Calculated properties

With GGA-PBEsol, we obtain for Pt3Au5 (R-3m) a phonon-limited basal-plane resistivity at 300 K of 4.891 uOhm cm, a phonon-limited resistivity along the c axis at 300 K of 3.484 uOhm cm, an electron-phonon coupling constant λ of 0.151 and a 300 K electron mean free path of 24.77 nm.
Calculations on PtRh (R-3m) with GGA-PBEsol yield a phonon-limited basal-plane resistivity at 300 K of 7.231 uOhm cm, a phonon-limited resistivity along the c axis at 300 K of 6.180 uOhm cm, an electron-phonon coupling constant λ of 0.442 and a 300 K electron mean free path of 5.922 nm.
With GGA-PBEsol, we obtain for LuNi2P2 (P-3m1) a phonon-limited basal-plane resistivity at 300 K of 19.43 uOhm cm, a phonon-limited resistivity along the c axis at 300 K of 24.38 uOhm cm, an electron-phonon coupling constant λ of 0.403 and a 300 K electron mean free path of 5.723 nm.
Calculations on face-centered cubic gold ([001] axis strained uniaxially by -3%) with GGA-PBEsol (remark: doubtful: the k-mesh, or the interpolation on it, may be too coarse) yield a phonon-limited basal-plane resistivity at 300 K of 2.397 uOhm cm, a phonon-limited resistivity along the c axis at 300 K of 2.366 uOhm cm, an electron-phonon coupling constant λ of 0.168 and a 300 K electron mean free path of 36.44 nm. Measurements on unstrained Au (Fm-3m) find a resistivity of 2.2 μΩ cm (bulk value) and an electron–phonon coupling constant of 0.13 (femtosecond pump-probe reflectivity). Measurements on unstrained Au (fcc, Fm-3m) find a resistivity of 2.2 μΩ cm (293 K).
Calculations on NbW2Mo2C5 (P3m1) with r2SCAN meta-GGA yield a phonon-limited basal-plane resistivity at 300 K of 18.25 uOhm cm, a phonon-limited resistivity along the c axis at 300 K of 66.01 uOhm cm, an electron-phonon coupling constant λ of 0.315 and a 300 K electron mean free path of 9.240 nm.
With GGA-PBEsol, we obtain for HfSe (P63/mmc) a phonon-limited basal-plane resistivity at 300 K of 24.53 uOhm cm, a phonon-limited resistivity along the c axis at 300 K of 23.69 uOhm cm and a 300 K electron mean free path of 11.48 nm.
With r2SCAN meta-GGA, we obtain for CaHfCu4Al2 (P-6m2) a phonon-limited basal-plane resistivity at 300 K of 16.94 uOhm cm, a phonon-limited resistivity along the c axis at 300 K of 70.18 uOhm cm, an electron-phonon coupling constant λ of 0.282 and a 300 K electron mean free path of 7.966 nm.
Calculations on Ti2PdSi2 (P4/mbm) with GGA-PBEsol (remark: doubtful) yield a phonon-limited basal-plane resistivity at 300 K of 51.59 uOhm cm, a phonon-limited resistivity along the c axis at 300 K of 82.01 uOhm cm, an electron-phonon coupling constant λ of 0.260 and a 300 K electron mean free path of 4.774 nm.
Calculations on NiCu3 (P4/mmm) with GGA-PBEsol yield a phonon-limited basal-plane resistivity at 300 K of 3.087 uOhm cm, a phonon-limited resistivity along the c axis at 300 K of 2.957 uOhm cm, an electron-phonon coupling constant λ of 0.128 and a 300 K electron mean free path of 25.77 nm. In the lab, Cu0.75Ni0.25 (alloy, Fm-3m) shows a resistivity of 30.6 μΩ cm (polycrystal, 293 K, annealed, nominal composition).
With r2SCAN meta-GGA, we obtain for Sc3AgAl3Ge2 (P-62m) a phonon-limited basal-plane resistivity at 300 K of 45.83 uOhm cm, a phonon-limited resistivity along the c axis at 300 K of 91.27 uOhm cm, an electron-phonon coupling constant λ of 0.508 and a 300 K electron mean free path of 4.061 nm.
Calculations on LaZr2Zn (P4/mmm) with GGA-PBEsol yield a phonon-limited basal-plane resistivity at 300 K of 36.85 uOhm cm, a phonon-limited resistivity along the c axis at 300 K of 68.20 uOhm cm, an electron-phonon coupling constant λ of 0.482 and a 300 K electron mean free path of 4.221 nm.
Calculations on NbTiSi (P-62m) with GGA-PBEsol (remark: doubtful) yield a phonon-limited basal-plane resistivity at 300 K of 94.21 uOhm cm, a phonon-limited resistivity along the c axis at 300 K of 119.2 uOhm cm, an electron-phonon coupling constant λ of 0.370 and a 300 K electron mean free path of 2.829 nm.